Simulation summary

At the MACE-MPA-0 (machine-learned potential) level, MoNbRu (#156) shows an E_f of 0.0 eV atom⁻¹.
According to MACE-MPA-0 (machine-learned potential), HgSSeZn (#156) has an E_f of -0.4 eV atom⁻¹.
At the GGA-PBEsol level, Cu2Ge2Sr (#139) shows an E_f of -0.4 eV atom⁻¹.
At the rVV10 level, SnGeSe2 (Pmc21) shows an E_f of -0.4 eV atom⁻¹.
At the GGA-PBE level, Hf2TiTaN4 (P2/m) shows an E_f of -1.5 eV atom⁻¹.
According to LDA, S7SeVW3 (#156) (remark: doubtful: it includes the strain energy of another functional's geometry) has an E_f of -1.0 eV atom⁻¹.
At the PET-OMAD-S (machine-learned potential) level, AsClCsLa (#160) shows an E_f of -1.5 eV atom⁻¹.
According to rSCAN, AsGePZn (#156) (remark: doubtful: it includes the strain energy of another functional's geometry) has an E_f of -0.2 eV atom⁻¹.
According to GGA-PBEsol, TiTaVSi6 (P2) has an E_f of -0.6 eV atom⁻¹.
According to r²SCAN, defect chalcopyrite Al2HgS4 has an E_f of -1.0 eV atom⁻¹.
According to GGA-PBEsol, NbO6Pb2Ti (#107) has an E_f of -2.2 eV atom⁻¹.
At the GGA-PBEsol level, Ti2B (Fd-3m) shows an E_f of -0.2 eV atom⁻¹.